Simulation summary

[vdW-DF2] trigonal Cd5HgS5Te (space group P3m1) (remark: doubtful: it includes the strain energy of another functional's geometry): enthalpy of formation = -0.62 eV/atom
[r2SCAN meta-GGA] Sn3Pb6Si5 (space group R3m): enthalpy of formation = 0.32 eV/atom
[MACE-MPA-0 (machine-learned potential)] tetragonal AuCaMg3 (space group I4mm): enthalpy of formation = -0.33 eV/atom
[MS1] Sn4Pb4SeSTe6 (space group P-1) (remark: doubtful: it includes the strain energy of another functional's geometry): enthalpy of formation = -0.31 eV/atom
[HSE06 hybrid DFT] hexagonal HgO (space group P63mc) (remark: doubtful: it includes the strain energy of another functional's geometry): enthalpy of formation = -0.13 eV/atom; vs measured: HgO (yellow, orthorhombic, Pnma): formation enthalpy = -90.83 kJ/mol (298 K)
[DFT-LDA] trigonal GeSeTe (space group P3m1) (remark: doubtful: it includes the strain energy of another functional's geometry): enthalpy of formation = -0.03 eV/atom
[PET-OMat-S (machine-learned potential)] rhombohedral CaSe5Sn4 (space group R-3m): enthalpy of formation = -0.74 eV/atom
[r2SCAN meta-GGA] tetragonal Co2Fe9Pt (space group P4/mmm): enthalpy of formation = -0.16 eV/atom
[DFT-LDA] tetragonal Ag2Si2Y (space group I4/mmm) (remark: doubtful: it includes the strain energy of another functional's geometry): enthalpy of formation = -0.48 eV/atom
[r2SCAN meta-GGA] CoRuAs2 (space group P21/m): enthalpy of formation = -0.28 eV/atom
[PET-OMAD-S (machine-learned potential)] monoclinic As3Nb4P3Ta2 (space group Cm): enthalpy of formation = -0.88 eV/atom
[GGA-PBEsol] Rh2NiAl4 (space group R-3m): enthalpy of formation = -0.81 eV/atom
[r2SCAN meta-GGA] orthorhombic In4PSb3 (space group I222) (remark: doubtful: it includes the strain energy of another functional's geometry): enthalpy of formation = 0.03 eV/atom
[GGA-PBEsol] tetragonal AgIn3Zr4 (space group P4/mmm): enthalpy of formation = -0.32 eV/atom
[GGA-PBEsol] monoclinic S5Se2Zn7 (space group C2/m): enthalpy of formation = -0.51 eV/atom
[BLYP] ScAgSn2Se4 (space group P-1), P-1 order (remark: doubtful: it includes the strain energy of another functional's geometry): enthalpy of formation = -0.75 eV/atom